crystal	system	method	remark	result
clean Ta(110) surface	surface Ta atom (bonded to 10 Ta, and to S of the adsorbate; level with the adsorbate-free surface's top heavy atom; one of 3 alike) beside reacted EtSH (split into C2H5S (on Ta) and H (on Ta)), surface concentration Γ = 0.81 nm⁻²	RPBE ΔSCF on r²SCAN+rVV10 geometries	its lab check passed, but had no case like this; other products may be lower	Ta 4f7/2 BE (vs. EF, one-point calibration to experiment) 21.94 eV; Ta 4f7/2 CLS relative to the substrate component 0.37 eV
hydroxylated α-Al2O3(0001), with 15.3 bridging OH per nm²	Ta atom (bonded to 5 Cl, and to O of the surface) of intact adsorbed TaCl5, coverage 0.73 per nm²	HSE06 ΔSCF on r²SCAN+rVV10 geometries	its lab check passed, but had no case like this; its calibration, in a metal, may not carry over; a bond of the surface opens; less sure, as electrons probably drifted into a level that the hole pulls down; less sure for a transition metal in a compound	Ta 4f7/2 binding energy (referenced to the vacuum level of the adsorbate-free surface, calibrated to one measured line) 31.45 eV
distorted cubic TaN(100) without adsorbates	surface Ta atom (bonded to 5 N, and to O of the adsorbate; 0.5 Å below the adsorbate-free surface's top heavy atom; one of 2 alike) beside reacted acetylacetone (enol) (split into C5H7O (on Ta) and OH (on Ta)), surface concentration Γ = 0.65 nm⁻²	PBEsol ΔSCF on r²SCAN+rVV10 geometries	its lab check passed, but had no case like this; the thin slab distorts; the surface is metastable, as it has a lower form; the slab is probably too thin, so it may be 0.4 eV off; its calibration, in a metal, may not carry over; other products may be lower	Ta 4f7/2 BE (vs. EF, one-point calibration to experiment) 23.90 eV
amorphous SiO2 with 4.1 OH per nm²	Ta atom (in Cl2Ta; bonded to 2 Cl, and to 3 O of the surface) of the adsorbed product of the step O-H* + (O)2TaCl3* → (O)3TaCl2* + HCl (earlier: TaCl5 binds at O-H and loses Cl as HCl, then the grafted group loses Cl as HCl to another O-H), coverage 0.69 per nm²	r²SCAN ΔSCF on r²SCAN+rVV10 geometries	its lab check passed, but had no case like this; one small patch, and a learned potential made the glass; the surface is metastable, as it has a lower form; its calibration, in a metal, may not carry over; the product may have lower forms; less sure for a transition metal in a compound	Ta 4f7/2 binding energy (referenced to the vacuum level of the adsorbate-free surface, calibrated to one measured line) 33.27 eV
clean Ru(0001) surface	Ta atom (in C8H24N4Ta; bonded to 4 N, and to 3 Ru of the surface) of the adsorbed product of the step Ta(NMe2)5 → Ta(NMe2)4* + NMe2*, surface concentration Γ = 0.99 nm⁻²	RPBE ΔSCF on r²SCAN+rVV10 geometries	its lab check passed, but had no case like this; its calibration, in a metal, may not carry over; the product may have lower forms; less sure for a transition metal in a compound	Ta 4f7/2 BE (vs. EF, one-point calibration to experiment) 23.76 eV